HSEsol predicts that the (110) facet of NbRh [#51] (film thickness 7.8 Å) has a calculated bandgap energy of 0.00 eV. Experiment gives bulk NbRh (phase not stated) a band gap of 0 eV (a metal, no gap).
DFT (PBEsol) gives neutral cobalt on the gallium site (Co$_{Ga}$) in ordered HfIrCoIn$_{0.5}$Ga$_{0.5}$ [#115] (simulation box of 32 atoms) a density of states N(E) averaged over approximately E$_{F}$ ± 0.4 eV of 0.568 states/eV per atom, a spin polarisation in the vicinity of the Fermi level of 1.53 %, a M$_{tot}$ per cell of 9.917 μB and a largest on-site spin moment of 1.794 μB.